Task: estimate the r²SCAN result for MoMnFe₄ [No. 216].
Answer: volume magnetization μ_0M 1.84 T and spin polarization at the Fermi level 3 %

Q: What does r2SCAN+U give for AgMnHF₆ [No. 1]?
A: The volume magnetization μ_0M is 0.31 T.

Task: estimate the r2SCAN+U+rVV10 result for MnPuCl5 [C2/c].
Answer: volume magnetization μ_0M 0.55 T

Q: What does r²SCAN give for Eu₂SiO₄(CO₃) [No. 2]?
A: The volume magnetization μ_0M is 1.06 T.

Task: estimate the r²SCAN result for FeCoRh₄Ga₂ [No. 123].
Answer: volume magnetization μ_0M 0.78 T and spin polarization at the Fermi level -13 %

Task: estimate the r2SCAN+rVV10 result for C₁₄H₁₅ClCuN₂O₇ [No. 2].
Answer: volume magnetization μ_0M 0.031 T

Task: estimate the r²SCAN result for NiPdCu [I4mm].
Answer: volume magnetization μ_0M 0.29 T and spin polarization at the Fermi level -68 %

Q: What does r²SCAN give for Sr₂Rh₂O₇ [No. 227]?
A: The volume magnetization μ_0M is 0.33 T and the spin polarization at the Fermi level is -100 %.

Task: estimate the r2SCAN+rVV10 result for Rb₂PaNpTe₄ [No. 10].
Answer: volume magnetization μ_0M 0.23 T and spin polarization at the Fermi level 100 %

Q: What does r²SCAN give for LiCeHf₂N₄ [No. 63]?
A: The volume magnetization μ_0M is 0.094 T and the spin polarization at the Fermi level is 74 %.

Task: estimate the r²SCAN result for CoNi₄Rh₄ [No. 139].
Answer: volume magnetization μ_0M 0.93 T and spin polarization at the Fermi level -41 %

Task: estimate the r²SCAN result for Sc₃Am(BO₃)₄ [No. 5].
Answer: volume magnetization μ_0M 0.32 T

Task: estimate the r2SCAN+U result for K₂UBrCl₆ [No. 1].
Answer: volume magnetization μ_0M 0.032 T

Q: What does r²SCAN give for Hf₂NbFe [No. 123]?
A: The volume magnetization μ_0M is 0.084 T and the spin polarization at the Fermi level is 13 %.

Q: What does r²SCAN give for BaCuO2 [P3121]?
A: The volume magnetization μ_0M is 0.18 T and the spin polarization at the Fermi level is -99 %.

Task: estimate the r2SCAN+U+rVV10 result for BaAgCu₂Cl₆ [No. 2].
Answer: volume magnetization μ_0M 0.044 T and spin polarization at the Fermi level -99 %